Simulation summary

With r²SCAN, we obtain for Mg2STe (space group P3m1) an elastic stiffness coefficient c44 of 14.41 GPa, a Poisson's ratio (Voigt–Reuss–Hill average) of 0.338, a vL (polycrystal) of 4.669 km s⁻¹, a polycrystalline transverse sound velocity of 2.309 km s⁻¹ and a Debye temperature from elastic wave velocities of 254.9 K.
Calculations on Zr2TaGe2 (space group P4/mbm) with PET-OMat-S (machine-learned potential) yield an elastic stiffness coefficient c44 of 93.81 GPa, a highest zone-center phonon frequency of the computed cell of 277.6 cm^-1, a Poisson's ratio (Voigt–Reuss–Hill average) of 0.270, a vL (polycrystal) of 5.205 km s⁻¹, a polycrystalline transverse sound velocity of 2.923 km s⁻¹ and a Debye temperature from elastic wave velocities of 365.8 K.
Calculations on Sc2BiSe (space group R-3m) with PET-MAD-S 1.6 (machine-learned potential) yield an elastic stiffness coefficient c44 of 54.35 GPa, a Poisson's ratio (Voigt–Reuss–Hill average) of 0.247, a vL (polycrystal) of 4.136 km s⁻¹, a polycrystalline transverse sound velocity of 2.398 km s⁻¹ and a Debye temperature from elastic wave velocities of 276.7 K.
With MEAM (force field), we obtain for MnFe2Ni2 (space group R-3m) an elastic stiffness coefficient c44 of 46.72 GPa, a Poisson's ratio (Voigt–Reuss–Hill average) of 0.338, a vL (polycrystal) of 5.457 km s⁻¹, a polycrystalline transverse sound velocity of 2.700 km s⁻¹ and a Debye temperature from elastic wave velocities of 399.0 K.
Calculations on ScMoC2 (space group P6_3/mmc) with PET-MAD-S 1.6 (machine-learned potential) yield an elastic stiffness coefficient c44 of 162.6 GPa, a Poisson's ratio (Voigt–Reuss–Hill average) of 0.251, a vL (polycrystal) of 8.443 km s⁻¹, a polycrystalline transverse sound velocity of 4.871 km s⁻¹ and a Debye temperature from elastic wave velocities of 722.5 K.
Calculations on CaPtAl2 (space group R3m) with PET-MAD-S 1.6 (machine-learned potential) yield an elastic stiffness coefficient c44 of 29.93 GPa, a Poisson's ratio (Voigt–Reuss–Hill average) of 0.259, a vL (polycrystal) of 4.675 km s⁻¹, a polycrystalline transverse sound velocity of 2.668 km s⁻¹ and a Debye temperature from elastic wave velocities of 317.2 K.
With SevenNet-0 (machine-learned potential), we obtain for ScZrS3 (space group P-6c2) an elastic stiffness coefficient c44 of 27.92 GPa, a highest zone-center phonon frequency of the computed cell of 345.4 cm^-1, a Poisson's ratio (Voigt–Reuss–Hill average) of 0.201, a vL (polycrystal) of 4.451 km s⁻¹, a polycrystalline transverse sound velocity of 2.723 km s⁻¹ and a Debye temperature from elastic wave velocities of 318.3 K.
With PET-OMAD-S (machine-learned potential), we obtain for Ta8Au (space group I4/mmm) an elastic stiffness coefficient c44 of 68.67 GPa, a Poisson's ratio (Voigt–Reuss–Hill average) of 0.381, a vL (polycrystal) of 3.850 km s⁻¹, a polycrystalline transverse sound velocity of 1.690 km s⁻¹ and a Debye temperature from elastic wave velocities of 218.5 K.
With SevenNet-0 (machine-learned potential), we obtain for Au4In3SbO8 (space group R-3m) an elastic stiffness coefficient c44 of 9.47 GPa, a highest zone-center phonon frequency of the computed cell of 561.3 cm^-1, a ΔE_mix vs. R-3m AuInO2 and R-3m AuSbO2 of -6.727 meV atom⁻¹, a Poisson's ratio (Voigt–Reuss–Hill average) of 0.402, a vL (polycrystal) of 3.808 km s⁻¹ and a polycrystalline transverse sound velocity of 1.539 km s⁻¹.
With MACE-MPA-0 (machine-learned potential), we obtain for La3IrNi2Sn3 (space group P-62m) an elastic stiffness coefficient c44 of 53.76 GPa, a Poisson's ratio (Voigt–Reuss–Hill average) of 0.296, a vL (polycrystal) of 3.861 km s⁻¹, a polycrystalline transverse sound velocity of 2.079 km s⁻¹ and a Debye temperature from elastic wave velocities of 243.8 K.
Calculations on CoNi2Cu5 (space group R3m) with PET-OMat-S (machine-learned potential) yield an elastic stiffness coefficient c44 of 52.12 GPa, a Poisson's ratio (Voigt–Reuss–Hill average) of 0.324, a vL (polycrystal) of 5.263 km s⁻¹, a polycrystalline transverse sound velocity of 2.685 km s⁻¹ and a Debye temperature from elastic wave velocities of 398.2 K.
With PET-MAD-S 1.6 (machine-learned potential), we obtain for Nb2PtGa3 (space group P6_3/mmc) an elastic stiffness coefficient c44 of 65.27 GPa, a Poisson's ratio (Voigt–Reuss–Hill average) of 0.293, a vL (polycrystal) of 5.086 km s⁻¹, a polycrystalline transverse sound velocity of 2.752 km s⁻¹ and a Debye temperature from elastic wave velocities of 366.0 K.
With PET-OMAD-S (machine-learned potential), we obtain for Y5InTe4 (space group I4/m) an elastic stiffness coefficient c44 of 15.42 GPa, a Poisson's ratio (Voigt–Reuss–Hill average) of 0.290, a vL (polycrystal) of 3.897 km s⁻¹, a polycrystalline transverse sound velocity of 2.119 km s⁻¹ and a Debye temperature from elastic wave velocities of 231.3 K.
With PET-OMat-S (machine-learned potential), we obtain for CaPb4TeSe4 (space group I4/m) an elastic stiffness coefficient c44 of 12.94 GPa, a highest zone-center phonon frequency of the computed cell of 189.7 cm^-1, a ΔE_mix vs. I4/m CaPb4Te5 and I4/m CaPb4Se5 of 13.25 meV atom⁻¹, a Poisson's ratio (Voigt–Reuss–Hill average) of 0.281, a vL (polycrystal) of 3.219 km s⁻¹ and a polycrystalline transverse sound velocity of 1.777 km s⁻¹.
Calculations on LaPt2ZnSi (space group P4/nmm) with PET-MAD-S 1.6 (machine-learned potential) yield an elastic stiffness coefficient c44 of 45.20 GPa, a Poisson's ratio (Voigt–Reuss–Hill average) of 0.411, a vL (polycrystal) of 3.687 km s⁻¹, a polycrystalline transverse sound velocity of 1.431 km s⁻¹ and a Debye temperature from elastic wave velocities of 182.1 K.
Calculations on CsGeBiBr6 (space group P312) with PET-MAD-S 1.6 (machine-learned potential) yield an elastic stiffness coefficient c44 of 5.26 GPa and a Poisson's ratio (Voigt–Reuss–Hill average) of 0.372.
With MACE-MPA-0 (machine-learned potential), we obtain for Sc3PtZn3Si2 (space group P-62m) an elastic stiffness coefficient c44 of 72.06 GPa, a Poisson's ratio (Voigt–Reuss–Hill average) of 0.241, a vL (polycrystal) of 5.043 km s⁻¹, a polycrystalline transverse sound velocity of 2.944 km s⁻¹ and a Debye temperature from elastic wave velocities of 377.9 K.
Calculations on Ti4Cu3 (space group P6/mmm) with PET-OMAD-S (machine-learned potential) yield an elastic stiffness coefficient c44 of 49.39 GPa, a highest zone-center phonon frequency of the computed cell of 304.8 cm^-1, a Poisson's ratio (Voigt–Reuss–Hill average) of 0.307, a vL (polycrystal) of 5.496 km s⁻¹, a polycrystalline transverse sound velocity of 2.902 km s⁻¹ and a Debye temperature from elastic wave velocities of 400.6 K.
With PET-OMat-S (machine-learned potential), we obtain for Nb8Ni (space group I4/mmm) an elastic stiffness coefficient c44 of 30.85 GPa, a Poisson's ratio (Voigt–Reuss–Hill average) of 0.400, a vL (polycrystal) of 5.225 km s⁻¹, a polycrystalline transverse sound velocity of 2.136 km s⁻¹ and a Debye temperature from elastic wave velocities of 277.1 K.
Calculations on CuZnOS (space group P3m1) with MACE-MPA-0 (machine-learned potential) yield an elastic stiffness coefficient c44 of 20.76 GPa, a Poisson's ratio (Voigt–Reuss–Hill average) of 0.351, a vL (polycrystal) of 4.628 km s⁻¹, a polycrystalline transverse sound velocity of 2.217 km s⁻¹ and a Debye temperature from elastic wave velocities of 299.7 K.
With MACE-MPA-0 (machine-learned potential), we obtain for ZrPt7Ge2 (space group I4/mmm) an elastic stiffness coefficient c44 of 65.26 GPa, a Poisson's ratio (Voigt–Reuss–Hill average) of 0.362, a vL (polycrystal) of 4.128 km s⁻¹, a polycrystalline transverse sound velocity of 1.922 km s⁻¹ and a Debye temperature from elastic wave velocities of 252.0 K.
Calculations on Mg3ZrCu4 (space group R-3m) with MACE-MPA-0 (machine-learned potential) yield an elastic stiffness coefficient c44 of 26.49 GPa, a Poisson's ratio (Voigt–Reuss–Hill average) of 0.308, a vL (polycrystal) of 4.687 km s⁻¹, a polycrystalline transverse sound velocity of 2.469 km s⁻¹ and a Debye temperature from elastic wave velocities of 325.4 K.
With PET-OMAD-S (machine-learned potential), we obtain for Ti3Nb3Ge2Si (space group P-62m) an elastic stiffness coefficient c44 of 89.07 GPa, a Poisson's ratio (Voigt–Reuss–Hill average) of 0.280, a vL (polycrystal) of 6.127 km s⁻¹, a polycrystalline transverse sound velocity of 3.386 km s⁻¹ and a Debye temperature from elastic wave velocities of 446.1 K.
With MACE-MPA-0 (machine-learned potential), we obtain for BaZrNb2O8 (space group P-3m1) an elastic stiffness coefficient c44 of 16.56 GPa, a Poisson's ratio (Voigt–Reuss–Hill average) of 0.366, a vL (polycrystal) of 4.746 km s⁻¹, a polycrystalline transverse sound velocity of 2.184 km s⁻¹ and a Debye temperature from elastic wave velocities of 274.5 K.